Task: estimate the r2SCAN+D3(BJ)-ATM result for NaAlSnTeSe3 in P1.
Answer: calculated electronic band gap 2.15 eV